Zr2S2TeSe, 2D slab by revTPSS → ionization potential 5.38 eV
InGaSSe (space group #160), 2D slab, 1 ML by PBE+D3(BJ) → formation energy -0.50 eV/atom
KLaAl8 (space group C2/m), (010) surface, 4.4 Å film by PBE → work function 3.65 eV
(100)-oriented alpha-cristobalite silica surface, 7.6 Å thick layer by PBE → electron affinity 2.49 eV [experiment: SiO2 (phase not stated): electron affinity 0.9 eV]